| compound | case | method | local spin population from Voronoi analysis [electrons] |
|---|---|---|---|
| diamond cubic Si | substitutional Mg (Mg_{Si}), charge 0, spin 1, about C3v symmetry, nucleus: Si with 4 Si at 2.32 to 2.36 Å, 2.32 Å from the atom with the most spin, mean of 3 alike | DD-PBE0 on HSE06 geometries | 0.014 |